sigma-9 (221)[1-10] symmetric tilt grain boundary in bcc W containing Ti, area per solute atom of 0.90 nm²; r²SCAN (remark: this method missed its lab check); segregation energy from a substitutional site in bulk W (negative if bound) (most stable site) -0.17 eV